r²SCAN+U run on CrCu2K3Cl9 (C2/m, No. 12) finished: Cu 3d PDOS at E_F (states/eV/Cu atom) = 0.25, Cr 3d PDOS at E_F (states/eV/Cr atom) = 0.005, Cl 3p PDOS at E_F (states/eV/Cl atom) = 0.033
DFT-r2SCAN run on NbRu3Ga2 (P4/mmm) finished: Nb 4d PDOS at E_F (states/eV/Nb atom) = 0.23, Ru 4d PDOS at E_F (states/eV/Ru atom) = 0.43, Ga 4s PDOS at E_F (states/eV/Ga atom) = 0.007, Ga 4p PDOS at E_F (states/eV/Ga atom) = 0.099